Within r2SCAN on HSE06 geometries, a complex of hafnium-site zirconium and hafnium-site scandium in m-HfO2 (charge 0, spin 1/2, about C1 symmetry, nucleus: Sc with 7 O at 2.06 to 2.33 Å, part of the defect, 2.19 Å from the atom with the most spin) (remark: transition-metal guests' couplings missed their lab check) is found to have an isotropic ⁴⁵Sc hyperfine coupling a of -13.4 MHz and an axial ⁴⁵Sc hyperfine coupling b (A∥ = a + 2b) of -0.30 MHz.

A complex of hafnium-site scandium and oxygen-site nitrogen in ZrHfO4 (space group Pc, #7) (polar orthorhombic phase, Hf and Zr in alternate (001) planes, charge +3, spin 1/2, on the O site with 2 Hf and 1 Zr at a mean 2.11 Å, about C1 symmetry, nucleus: Sc with 6 O at 1.96 to 2.25 Å and 1 N at 2.29 Å, part of the defect, 2.29 Å from the atom with the most spin) was studied in DD-PBE0 on HSE06 geometries (remark: transition-metal guests' couplings missed their lab check), where its isotropic ⁴⁵Sc hyperfine coupling a equals -16.5 MHz and its axial ⁴⁵Sc hyperfine coupling b (A∥ = a + 2b) equals 3.26 MHz.

A complex of silicon-site vanadium and silicon-site scandium in 4H-SiC (4H polytype, charge +1, spin 1/2, on the quasi-cubic site of Si and the quasi-cubic site of Si, about C1 symmetry, nucleus: Sc with 5 C at 2.08 to 2.94 Å, part of the defect, 2.17 Å from the atom with the most spin) was studied in PBEsol on HSE06 geometries (remark: transition-metal guests' couplings missed their lab check), where its isotropic ⁴⁵Sc hyperfine coupling a equals 6.41 MHz and its axial ⁴⁵Sc hyperfine coupling b (A∥ = a + 2b) equals 19.4 MHz.

Within PBEsol on HSE06 geometries, Sc on Al's site next to interstitial N in wurtzite AlN (space group P63mc) (charge +1, spin 1, about Cs symmetry, nucleus: Sc with 6 N at 2.02 to 2.55 Å, part of the defect, 2.14 Å from the atom with the most spin) (remark: transition-metal guests' couplings missed their lab check) is found to have an isotropic ⁴⁵Sc hyperfine coupling a of 3.22 MHz and an axial ⁴⁵Sc hyperfine coupling b (A∥ = a + 2b) of 2.58 MHz.

Within DD-PBE0 on HSE06 geometries, a complex of a vacant gallium site and gallium-site scandium in wurtzite GaN (charge -2, spin 1/2, about C1 symmetry, nucleus: Sc with 4 N at 1.94 to 2.17 Å, part of the defect, 4.59 Å from the atom with the most spin) (remark: transition-metal guests' couplings missed their lab check) is found to have an isotropic ⁴⁵Sc hyperfine coupling a of -0.37 MHz and an axial ⁴⁵Sc hyperfine coupling b (A∥ = a + 2b) of -0.32 MHz.